Simulation summary

According to WC, Cs2K2CdAsP [R3m] has a hole effective mass (harmonic mean over directions) of 1.224 m_e and a mixing energy relative to Cs<sub>2</sub>K<sub>2</sub>CdP<sub>2</sub> and Cs<sub>2</sub>K<sub>2</sub>CdAs<sub>2</sub> in the R-3m structure of 0.645 meV per atom.
At the SCAN+rVV10 level, Sn at the Al position (Sn<sub>Al</sub>) (site 1 of 5) in Ti<sub>3</sub>Ru<sub>8</sub>Al<sub>5</sub> [I4mm] (on 1 of 10 sublattice sites) shows a mean density of states in a window of roughly ±0.4 eV centred on E<sub>F</sub> of 0.621 states/eV per atom.
At the MACE-MPA-0 (machine-learned potential) level, the (110) facet of Ti<sub>4</sub>CuZn [P4/mmm] (4.1 Å thick) shows an E<sub>surf</sub> of 1.59 J m-2.
At the DFT (PBEsol) level, the (11-20) facet of MgCu<sub>2</sub>Se<sub>2</sub> [R-3m] (3.9 Å thick) shows an electron affinity χ of 3.53 eV.
At the PET-MAD-S 1.6 (machine-learned potential) level, NbVRu<sub>2</sub> [P4/mmm] shows a G<sub>VRH</sub> of 52.64 GPa, a polycrystalline Young's modulus (Hill) of 144.7 GPa, an elastic constant C<sub>11</sub> of 332.2 GPa, an elastic constant C<sub>12</sub> of 114.6 GPa, an elastic constant C<sub>13</sub> of 133.3 GPa and an elastic constant C<sub>33</sub> of 293.9 GPa.
At the HSE12 level, the (010) facet of Ba<sub>3</sub>Ag<sub>2</sub>Sn<sub>2</sub> [C2/m] (12.4 Å thick) shows a mean density of states in a window of roughly ±0.2 eV centred on E<sub>F</sub> of 0.385 states/eV per atom.
At the hybrid DFT (HSE06) level, Fe at the Co position (Fe<sub>Co</sub>) in Heusler HfCo<sub>2</sub>Sn (on 1 of 16 sublattice sites) (remark: doubtful: it includes the strain energy of another functional's geometry) shows a substitution energy of 1.68 eV.
At the r2SCAN+SOC level, Ga at the Al position (Ga<sub>Al</sub>) in NbAuAl [P-6m2] (on 1 of 12 sublattice sites) (remark: doubtful: it includes the strain energy of another functional's geometry) shows a substitution energy of 0.21 eV.